We ran DFT-r2SCAN on CuFe3Cr8S16 (space group R3m) and found that its net magnetization is 0.26 T and its spin polarization ratio at the Fermi level is 100 %.